hexagonal SnRhHf (P-62m), at the r2SCAN equilibrium geometry / DFT-r2SCAN / ⟨vF⟩: 4.96 ×10⁵ m/s